SOGGA11 run on BaFeS2O8 in P-3, point defect Cu_{i} (q = 0), 36-atom cell, chemical potentials of the pure elements (remark: doubtful: it includes the strain energy of another functional's geometry) finished: formation energy = 3.80 eV
PET-OMat-S (machine-learned potential) run on HfCo3Al2 in P-3m1, point defect Va_{Hf} (q = 0), 36-atom cell, chemical potentials of the pure elements finished: formation energy = 3.22 eV
DFT-LDA run on ScGa5Al2N8 in Cm, point defect Va_{N} (q = 0) (site 1 of 8), 32-atom cell, chemical potentials of the pure elements (remark: doubtful: it includes the strain energy of another functional's geometry) finished: formation energy = 5.14 eV
r²SCAN run on Fe13Ga9 in C2/m, neutral Fe vacancy (site 5 of 6), 44-atom cell, Fe-rich finished: formation energy = 0.54 eV
WC run on Ga2Al3PAs4 in R3m, point defect As_{P} (q = 0), 70-atom cell, chemical potentials of the pure elements (remark: doubtful: it includes the strain energy of another functional's geometry) finished: formation energy = 0.14 eV
GGA-PBEsol run on Ta2Nb5Rh in I4/mmm, point defect Va_{Ta} (q = 0), 32-atom cell, chemical potentials of the pure elements finished: formation energy = 3.37 eV
MACE-MPA-0 (machine-learned potential) run on PtAu3 in Pmmm, neutral Pt-on-Au antisite (next to 8 Au and 4 Pt), 32-atom cell, Pt-rich finished: formation energy = 0.16 eV
DFT-LDA run on SrMgCu10 in Pmmm, point defect Va_{Cu} (q = 0) (site 2 of 5), 24-atom cell, chemical potentials of the pure elements (remark: doubtful: it includes the strain energy of another functional's geometry) finished: formation energy = 1.46 eV